| compound | symmetry | functional | result |
|---|---|---|---|
| C₅H₈N₄O | P2₁/c | DFT-HSE06 | theoretical minimum direct band gap 5.16 eV; theoretical E_gap with SO coupling 5.13 eV |
| Cl₄InNaPb | P2₁/m | r²SCAN+rVV10 | theoretical minimum direct band gap 3.41 eV; theoretical E_gap with SO coupling 2.89 eV |
| La₂O₄ | Amm2 | DFT-HSE06 | theoretical minimum direct band gap 4.77 eV; theoretical E_gap with SO coupling 4.14 eV |
| CaO₈P₂Rb₃ | C2/m | DFT-HSE06 | theoretical minimum direct band gap 0.70 eV |
| C₁₈H₃₀N₁₂NiO₈S₆ | P1̄ | DFT-HSE06 | theoretical minimum direct band gap 3.46 eV; theoretical E_gap with SO coupling 3.43 eV |
| Bi₂F₁₁Fe | Ibam | DFT-HSE06 | theoretical minimum direct band gap 0.28 eV |
| Co₃NbO₈ | P1 | r²SCAN+U | theoretical minimum direct band gap 1.35 eV |
| Br₆InRb₂Tl₃ | C2/m | r²SCAN+rVV10 | theoretical minimum direct band gap 2.52 eV; theoretical E_gap with SO coupling 2.36 eV |
| Gd2Te4O11 | C2/c | DFT-HSE06 | theoretical minimum direct band gap 4.77 eV; theoretical E_gap with SO coupling 4.62 eV |
| AsNa₂Te₂ | P2₁2₁2₁ | DFT-HSE06 | theoretical minimum direct band gap 1.76 eV; theoretical E_gap with SO coupling 1.62 eV; theoretical smallest direct gap including spin–orbit coupling (SOC) 1.62 eV |
| F₈GaGe₂K | P1̄ | DFT-HSE06 | theoretical minimum direct band gap 5.29 eV; theoretical E_gap with SO coupling 5.29 eV |
| Ca₃EuI₈ | R3̄m | DFT-HSE06 | theoretical minimum direct band gap 3.24 eV; theoretical E_gap with SO coupling 2.93 eV |